| Crystal | Space group | Case | Theory | Work function [eV] |
|---|---|---|---|---|
| (112)-oriented Pt₈In₂As surface | No. 123 | - | r2SCAN | 4.96 |
| Hf3CN2 | Immm | (103) surface | r2SCAN | 2.39 |